Calculated properties

MACE-MPA-0 (machine-learned potential) gives Ti3Ag3Au in Cmcm an isotropic shear modulus μ (Hill approximation) of 34.47 GPa, an aggregate Young's modulus Y (VRH) of 94.18 GPa, a highest Γ-point phonon frequency of the simulation cell of 255.9 cm-1, an E_mix (ref. Ti3Au4 and Ti3Ag4, both I4/mmm) of -9.713 meV/atom, a Poisson's ratio (Hill) of 0.366 and a longitudinal wave velocity of the polycrystalline aggregate of 4.235 km/s.
r²SCAN gives zinc molybdenum fluoride (ZnMoF6) in C2/m, No. 12 (remark: doubtful) a mh* (harmonic average over directions) of 6.344 m_0.
TM gives a Ru_Ir center (next to 6 Ir, 4 Mg and 4 Zr) in MgZr2Ir3 intermetallic in P4/mmm, No. 123 (1 of 12 replaced) a density of states N(E) averaged over approximately EF ± 0.4 eV of 0.492 states/eV per atom.
GGA-PBEsol predicts that a V_Rb^0 center (10-fold site) in Rb5CoTeO2 in P4/mmm, No. 123 (36-atom supercell, elemental reference states) has a formation energy of 0.88 eV.
HSE predicts that P substituting for Te in TeO3 in R-3c (1 in 8) (remark: doubtful: it includes the strain energy of another functional's geometry) has a substitution energy of 0.30 eV.
MACE-MPA-0 (machine-learned potential) gives Fe3Ir8 intermetallic in C2/m, No. 12 a volume of 13.9 Å³ per atom.
HSEsol predicts that SrRhZnIn intermetallic in R3m, No. 160 has a calculated VBM–CBM gap of 0.00 eV.
LDA+SOC predicts that the (11-20) surface of CaPtAl2 in R3m (10.8 Å film) (remark: doubtful) has a density of states N(E) averaged over approximately EF ± 0.2 eV of 0.448 states/eV per atom.